DFT results

## rhombohedral Ag4Al3GaO4Se4 (space group R3m)
SevenNet-0 (machine-learned potential) results
remark: doubtful: it includes the strain energy of another functional's geometry
enthalpy of mixing ΔH_mix from the R3m end members AgAlOSe and AgGaOSe: -5.145 meV atom⁻¹